Relaxed structures from a DFT study of interstitial H next to interstitial H in Al2O3 (C2/m)

They can include metastable forms, forms that only their symmetry keeps from distorting, and reference structures, such as a clean host or a free molecule. Many lattices were held, and may come from another functional. Learned potentials proposed many of the starting structures, and made any amorphous part.

A supercell with the defect (76 Al, 2 H and 114 O atoms, charge -1, net moment 1 μB), relaxed in HSE06:
192
Lattice="1.3533 11.64 -5.4554 -10.4556 5.82 -5.4297 3.1978 7.275 10.8979" pbc="T T T"
Al -8.438 14.579 -9.272
Al -8.433 17.525 -9.267
O -8.015 11.646 -7.596
O -8.037 14.552 -7.566
O -8.043 17.461 -7.55
Al -5.204 13.104 -7.064
Al -5.214 16.029 -7.056
O -4.27 11.645 -6.791
O -4.28 14.566 -6.777
Al -2.44 14.548 -6.456
Al -8.317 10.188 -6.449
Al -8.339 13.084 -6.431
Al -8.344 15.993 -6.426
O -6.484 10.185 -5.851
O -0.592 11.648 -5.815
O -6.484 13.116 -5.816
O -6.507 16.008 -5.803
O -6.525 18.89 -5.764
O -8.457 8.681 -5.143
O -2.586 10.19 -5.073
O -8.459 11.684 -5.135
O -2.581 13.101 -5.095
O -8.493 14.55 -5.066
O -2.621 16.01 -5.093
Al -6.65 5.815 -4.459
Al -6.624 8.726 -4.484
Al -0.751 10.202 -4.452
Al -6.623 11.655 -4.478
Al -0.726 13.125 -4.458
Al -6.658 14.546 -4.445
Al -6.656 17.46 -4.434
Al -6.671 20.368 -4.42
O -4.776 8.705 -4.17
O -4.772 11.675 -4.167
O 1.095 10.225 -4.127
O 1.118 13.184 -4.119
O -4.813 14.552 -4.117
O -4.816 17.466 -4.112
Al -3.869 7.26 -3.836
Al -3.907 10.189 -3.832
Al -3.851 13.111 -3.831
Al -3.893 16.01 -3.826
H -8.783 10.167 -3.499
O -6.711 10.204 -3.361
O -6.964 4.365 -3.311
O -6.93 7.26 -3.347
O -1.054 8.742 -3.32
O -1.051 11.66 -3.325
O -6.962 13.088 -3.31
O -1.142 14.54 -3.312
O -6.961 16.001 -3.304
O -6.975 18.908 -3.287
O -6.968 21.825 -3.286
O -3.496 4.371 -2.128
O -3.464 7.276 -2.136
O -3.477 10.186 -2.128
O -3.492 13.085 -2.114
O -3.495 15.998 -2.121
O -3.491 18.919 -2.125
H -7.989 8.764 -2.026
Al -0.66 2.913 -1.599
Al -0.666 5.818 -1.591
Al -6.608 7.334 -1.611
Al -0.659 8.729 -1.612
Al -6.581 10.124 -1.612
Al -0.68 11.634 -1.613
Al -6.579 13.068 -1.596
Al -0.678 14.546 -1.622
Al -6.569 15.991 -1.596
Al -0.667 17.467 -1.621
Al -6.563 18.908 -1.589
Al -6.565 21.825 -1.587
O 0.284 4.366 -1.33
O -5.655 5.859 -1.32
O 0.271 7.276 -1.332
O -5.577 8.718 -1.27
O 0.266 10.188 -1.321
O -5.653 11.611 -1.29
O 0.24 13.086 -1.298
O -5.642 14.531 -1.308
O 0.249 16.002 -1.313
O -5.633 17.449 -1.307
O -5.634 20.367 -1.301
Al -3.809 5.84 -1
Al -3.77 8.722 -0.984
Al -3.812 11.626 -0.985
Al -3.8 14.541 -0.987
Al -3.79 17.458 -0.995
Al -3.793 20.373 -0.99
Al 2.071 13.05 -0.935
O -1.983 2.901 -0.386
O -1.99 5.833 -0.38
O -1.945 8.727 -0.361
O -1.964 11.631 -0.359
O -1.964 14.544 -0.364
O -1.963 17.458 -0.37
O -7.875 10.209 -0.315
O -7.866 13.104 -0.335
O -3.936 7.28 0.374
O -3.936 10.184 0.388
O 1.946 11.625 0.381
O -3.948 13.089 0.381
O 1.949 14.548 0.407
O -3.947 16.001 0.368
O -3.946 18.917 0.368
O -3.947 21.831 0.377
Al -2.191 4.372 1.001
Al -2.081 7.245 1.005
Al -2.105 10.171 1.001
Al -8.019 11.641 1.024
Al -2.113 13.084 0.994
Al -2.114 15.998 0.988
Al -2.115 18.913 0.992
O -0.447 4.372 1.27
O -0.237 7.184 1.34
O -6.178 8.73 1.349
O -0.264 10.144 1.33
O -0.271 13.075 1.337
O -6.172 14.553 1.332
O -0.276 15.996 1.332
O -6.172 17.468 1.323
O -0.278 18.909 1.327
O -6.168 20.39 1.331
O -6.174 11.643 1.35
Al 0.72 3.076 1.599
Al 0.74 5.658 1.643
Al -5.226 7.28 1.616
Al 0.662 8.662 1.613
Al -5.24 10.186 1.623
Al 0.652 11.608 1.625
Al -5.241 13.098 1.627
Al 0.652 14.538 1.634
Al -5.24 16.011 1.61
Al 0.651 17.454 1.636
Al -5.24 18.927 1.612
O -2.495 5.83 2.149
O -2.405 8.716 2.133
O -2.411 11.631 2.138
O -2.412 14.541 2.128
O -2.415 17.456 2.118
O -2.417 20.371 2.129
O 1.062 8.734 3.325
O -4.837 10.187 3.333
O 1.072 11.635 3.325
O -4.835 13.094 3.331
O 1.074 14.549 3.332
O -4.818 16.007 3.299
O 1.073 17.462 3.333
O 1.064 20.366 3.31
O 0.972 2.851 3.403
O 1.003 5.867 3.405
Al -2.027 8.737 3.841
Al -2.013 11.643 3.844
Al -1.998 14.548 3.83
Al -1.999 17.462 3.818
O -1.084 10.187 4.136
O -1.068 13.091 4.126
O -6.983 14.55 4.136
O -1.065 16.006 4.109
O -1.108 7.288 4.157
O -6.985 11.64 4.151
Al 0.731 4.398 4.509
Al 0.739 7.296 4.478
Al 0.762 10.184 4.455
Al -5.146 11.648 4.474
Al 0.771 13.093 4.462
Al -5.133 14.561 4.46
Al 0.768 16.009 4.47
Al 0.764 18.922 4.468
O -3.318 8.736 5.09
O 2.594 10.182 5.082
O -3.307 11.637 5.088
O 2.601 13.091 5.086
O -3.283 14.531 5.065
O 2.6 16.011 5.088
O 0.602 8.734 5.826
O 0.613 11.636 5.822
O -5.293 13.092 5.83
O 0.625 14.542 5.819
O 0.593 5.822 5.869
Al 2.443 8.729 6.447
Al -3.468 10.186 6.455
Al 2.443 11.641 6.452
Al 2.447 14.555 6.453
O -1.623 10.179 6.772
O -1.606 13.083 6.763
Al -0.695 8.722 7.065
Al -0.684 11.63 7.064
O 2.135 7.279 7.587
O 2.137 10.187 7.585
O 2.142 13.097 7.588
Al 2.54 7.277 9.29
